1. RbTmBr4 [C2/c]: r2SCAN+rVV10 (remark: 4f levels left out) energy above hull 48 meV/atom, density 3.68 g/cm³